AgBiSn2Te4 in No. 10 by r2SCAN+rVV10 -> real part of the dielectric function at 633 nm -9.4, imaginary permittivity ε″ at 633 nm 31
CaPd5B2 in Immm by r2SCAN meta-GGA (remark: elastically unstable) -> elastic stiffness constant C11 193 GPa, elastic stiffness constant C12 109 GPa, elastic stiffness constant C13 131 GPa, elastic stiffness constant C22 230 GPa, elastic stiffness constant C23 152 GPa, elastic stiffness constant C33 188 GPa
RbAgPuS3 in Cmcm by r2SCAN+rVV10 -> Pu spin moment magnitude (with SOC) 3.90 μB
V5Si2P in I4/mcm by r2SCAN meta-GGA -> V/N 12.8 Å³/atom